Task: estimate the LDA result for As4S3O [P1] (-1.5% biaxial strain parallel to (001)).
Answer: total energy per atom referenced to zero strain 3.027 meV/atom and mean in-plane stress σ∥ (positive = tensile) -1.660 GPa

Q: What does r2SCAN give for magnesium mercury sulfide (MgHgS2) [P-4m2] (ε = -3% along [100], all other strain components zero)?
A: The total energy per atom referenced to zero strain is 6.453 meV/atom and the applied uniaxial stress (σ > 0 for tension) is -2.810 GPa.

Q: What does rev-vdW-DF2 give for tin sulfide (SnS2) [R-3m] (+0.8% biaxial strain parallel to (0001))?
A: The total energy per atom referenced to zero strain is 1.207 meV/atom and the mean in-plane stress σ∥ (positive = tensile) is 1.025 GPa.

Task: estimate the PET-OMat-S (machine-learned potential) result for alpha-Ta (uniaxial strain ∥ [001]: +2%).
Answer: total energy per atom referenced to zero strain 1.855 meV/atom and applied uniaxial stress (σ > 0 for tension) 1.718 GPa

Q: What does GFN1-xTB (tight binding) give for alpha-Ti [P63/mmc] (+1.5% biaxial strain in the (10-10) plane, other dimensions held)?
A: The total energy per atom referenced to zero strain is 11.52 meV/atom and the mean in-plane stress σ∥ (positive = tensile) is 4.776 GPa.

Task: estimate the WC result for BeZnS2 [P3m1] (-3% uniaxial strain along [1-100]).
Answer: total energy per atom referenced to zero strain 5.765 meV/atom and applied uniaxial stress (σ > 0 for tension) -3.494 GPa

Q: What does PET-MAD-S 1.6 (machine-learned potential) give for the Pt-Cd compound Pt3Cd [Pm-3m] (+1.6% biaxial strain parallel to (001))?
A: The total energy per atom referenced to zero strain is 3.516 meV/atom and the mean in-plane stress σ∥ (positive = tensile) is 2.122 GPa.

Task: estimate the vdW-DF3-opt1 result for LaBi2O4Br [P4/mmm] (-1.6% uniaxial strain along [100]).
Answer: total energy per atom referenced to zero strain 1.680 meV/atom and applied uniaxial stress (σ > 0 for tension) -1.807 GPa

Q: What does LDA give for Cd5SSe3Te [R3m] (uniaxial strain ∥ [11-20]: +2.4%)?
A: The total energy per atom referenced to zero strain is 1.824 meV/atom and the applied uniaxial stress (σ > 0 for tension) is 0.910 GPa.

Q: What does rigid-ion Morse (force field) give for rutile GeO2 [P42/mnm] (-1.5% biaxial strain in the (110) plane)?
A: The total energy per atom referenced to zero strain is 8.783 meV/atom and the mean in-plane stress σ∥ (positive = tensile) is -10.26 GPa.

Task: estimate the PET-OMat-S (machine-learned potential) result for HfTi3Si2C6 [P3m1] (+1.5% biaxial strain in the (0001) plane, other dimensions held).
Answer: total energy per atom referenced to zero strain 6.721 meV/atom and mean in-plane stress σ∥ (positive = tensile) 5.441 GPa

Q: What does MACE-MPA-0 (machine-learned potential) give for Sc3GeSe2 [Immm] (uniaxial strain ∥ [100]: -1.5%)?
A: The total energy per atom referenced to zero strain is 1.485 meV/atom and the applied uniaxial stress (σ > 0 for tension) is -1.545 GPa.

Task: estimate the MACE-MPA-0 (machine-learned potential) result for calcium indium tin oxide (CaIn2SnO6) [R3] (-0.75% biaxial strain parallel to (10-10)).
Answer: total energy per atom referenced to zero strain 0.996 meV/atom and mean in-plane stress σ∥ (positive = tensile) -1.582 GPa

Q: What does PBEsol give for BeZn3S4 [R3m] (+0.8% uniaxial strain along [1-100])?
A: The total energy per atom referenced to zero strain is 0.362 meV/atom and the applied uniaxial stress (σ > 0 for tension) is 0.808 GPa.

Q: What does PBEsol give for TiGeO4 [I-4m2] (-3% biaxial strain parallel to (001))?
A: The total energy per atom referenced to zero strain is 19.27 meV/atom and the mean in-plane stress σ∥ (positive = tensile) is -9.381 GPa.

Q: What does PBEsol give for yttrium molybdenum oxide (YMoO3) [Pnma] (ε = +2.4% along [001], all other strain components zero) (remark: not the ground state; doubtful)?
A: The total energy per atom referenced to zero strain is 5.988 meV/atom and the applied uniaxial stress (σ > 0 for tension) is 6.868 GPa.

Q: What does TM give for Li3NbS3Te [R3m] (-1% biaxial strain parallel to (0001)) (remark: doubtful: the cell isn't fully relaxed)?
A: The total energy per atom referenced to zero strain is -0.656 meV/atom and the mean in-plane stress σ∥ (positive = tensile) is -0.221 GPa.

Q: What does PET-OMAD-S (machine-learned potential) give for Ga2AlP2As [I-4m2] (-2.25% equibiaxial strain in (001), other strain components zero)?
A: The total energy per atom referenced to zero strain is 11.79 meV/atom and the mean in-plane stress σ∥ (positive = tensile) is -4.197 GPa.

Task: estimate the PBEsol result for Al5P2As3 [I-4m2] (+1% biaxial strain parallel to (110)).
Answer: total energy per atom referenced to zero strain 1.529 meV/atom and mean in-plane stress σ∥ (positive = tensile) 1.109 GPa

Q: What does PBEsol give for Sc3AlN4 [R-3m] (-1% biaxial strain in the (0001) plane)?
A: The total energy per atom referenced to zero strain is 3.691 meV/atom and the mean in-plane stress σ∥ (positive = tensile) is -5.461 GPa.

Q: What does r2SCAN give for the Ta-Nb-Cu-Al compound TaNbCuAl3 [R3m] (uniaxial strain ∥ [1-100]: +2%)?
A: The total energy per atom referenced to zero strain is 5.519 meV/atom and the applied uniaxial stress (σ > 0 for tension) is 5.791 GPa.

Q: What does SevenNet-l3i5 (machine-learned potential) give for lead aluminum tantalum oxide (Pb2AlTaO6) [Fm-3m] (-3% equibiaxial strain in (001), other strain components zero)?
A: The total energy per atom referenced to zero strain is 30.81 meV/atom and the mean in-plane stress σ∥ (positive = tensile) is -14.45 GPa.

Q: What does r2SCAN give for B20 RuGe (uniaxial strain ∥ [001]: -2%)?
A: The total energy per atom referenced to zero strain is 2.922 meV/atom and the applied uniaxial stress (σ > 0 for tension) is -3.373 GPa.

Task: estimate the r2SCAN result for hexagonal GaP (+1.5% equibiaxial strain in (11-20), other strain components zero).
Answer: total energy per atom referenced to zero strain 6.048 meV/atom and mean in-plane stress σ∥ (positive = tensile) 3.087 GPa